At the PBE0-D3(BJ) level, gaseous MoF5(NiPr2) shows a shortest Mo-F distance (centre to ligand) of 1.849 Å, a longest Mo-F distance (centre to ligand) of 1.864 Å, a Mo-N distance (centre to ligand) of 1.909 Å, an intrinsic atomic orbital charge on the central Mo of 2.17 e and a Bader charge on the central Mo of 3.09 e.
According to PBE0-D3(BJ), gaseous MoF5(NH2) has a shortest Mo-F distance (centre to ligand) of 1.827 Å, a longest Mo-F distance (centre to ligand) of 1.849 Å, a Mo-N distance (centre to ligand) of 1.913 Å, an intrinsic atomic orbital charge on the central Mo of 2.22 e and a Bader charge on the central Mo of 3.14 e.
At the ωB97X-D3(BJ) level, gaseous MoF3(NH2)⁺ (doublet, cation of: amidotrifluoromolybdenum) shows a shortest Mo-F distance (center to ligand) of 1.788 Å, a longest Mo-F distance (center to ligand) of 1.794 Å, a Mo-N distance of 1.832 Å, a smallest F-Mo-F angle of 111 degrees, a largest F-Mo-F angle of 122 degrees and a smallest F-Mo-N angle of 101 degrees.
According to ωB97X-D3(BJ), gaseous MoF3Cl⁺ (doublet, cation of: chlorotrifluoromolybdenum) has a shortest Mo-F distance (center to ligand) of 1.770 Å, a longest Mo-F distance (center to ligand) of 1.779 Å, a Mo-Cl distance of 2.144 Å, a smallest Cl-Mo-F angle of 105 degrees, a largest Cl-Mo-F angle of 110 degrees and a smallest F-Mo-F angle of 106 degrees.
At the ωB97X-D3(BJ) level, gaseous MoF3Cl2⁻ (triplet, anion of: dichlorotrifluoromolybdenum) shows a shortest Mo-F distance (center to ligand) of 1.858 Å, a longest Mo-F distance (center to ligand) of 1.956 Å, a shortest Mo-Cl distance (center to ligand) of 2.283 Å, a longest Mo-Cl distance (center to ligand) of 2.405 Å, a Cl-Mo-Cl angle of 92 degrees and a smallest Cl-Mo-F angle of 90 degrees.